DFT results

## ScCl3 (scandium chloride) (R-3), under biaxial strain of +4.5% in the (0001) plane, other dimensions fixed
PBE+D3(BJ) results
mean distance to the nearest neighbour: 2.516 Å
shortest distance from Sc to its first shell of neighbours: 2.516 Å
longest distance from Sc to its first shell of neighbours: 2.518 Å